Simulation summary

| Crystal | Space group | Functional | Result |
|---|---|---|---|
| MgZr2Ge2 | P4/mbm, #127 | r2SCAN | ε2^inter(0.5 eV) 40; ε2^inter(0.75 eV) 34; ε2^inter(1 eV) 31; ε2^inter(1.25 eV) 22; ε2^inter(1.5 eV) 20; ε2^inter(2 eV) 20 |
| Ce2NiSiI2 | P3m1, #156 | HSE06 | calculated band gap Eg 0.40 eV |
| Sc2TiZn3 | P4/mmm, #123 | r2SCAN | CIELAB lightness L* 76; color coordinate a* 1; b* 1; chroma C* 1 |
| YTaPt2Sn2 | Pmn21, #31 | r2SCAN | distance to the convex hull 0.0 meV per atom; E_coh per atom 5.91 eV per atom; density 11.33 g cm⁻³; formation energy per atom including spin-orbit coupling -0.913 eV per atom |